Within TASK, Te substituting for Si (site 2 of 3) in HP2-SiS2 (P21/c) (1 in 12) is found to have a calculated largest energy gap near the Fermi level of 2.113 eV and a calculated energy of the lowest unoccupied state relative to the highest occupied state of 2.113 eV. Ti incorporated on the Sc sublattice (next to 3 Ga, 1 Ni, 4 Ru and 6 Sc) in Sc4Ru2NiGa (R-3m) (1/16 substitution) was studied in r²SCAN, where its N(E) within ~0.4 eV of EF equals 0.494 states/eV per atom. Within HSE06, the (010) In2MnNiO6 surface (P21/c) (10.6 Å thick) is found to have a surface energy of 1.38 J/m2. Hf2Nb2VC5 (R3m) was studied in HSE06, where its N(E) within ~0.4 eV of EF equals 0.260 states/eV per atom. Within HSE06+D3(BJ), TiSnSe2Te2 (P2/m) is found to have a calculated band gap Eg of 0.00 eV. Within PBEsol, the (100) surface of Co4Pt4Ni (I4/mmm) (7.9 Å film) is found to have a N(E) within ~0.2 eV of EF of 1.173 states/eV per atom, a degree of spin polarisation around EF of -52.47 % and a maximum site-projected spin moment of 2.030 μB. Within rVV10, SrAu2P (I-4m2) (remark: doubtful: it includes the strain energy of another functional's geometry) is found to have a heat of formation of -0.63 eV atom⁻¹. Ge substituting for Ga in AgGaSTe (Cc) (1 in 8) was studied in r²SCAN, where its length of lattice vector a equals 8.552 Å, its cell parameter along the b axis equals 8.607 Å, its unit-cell parameter c equals 6.975 Å, its mean dopant-site bond length (CN = 4) equals 2.586 Å and its relative change in volume per atom equals 0.986 %.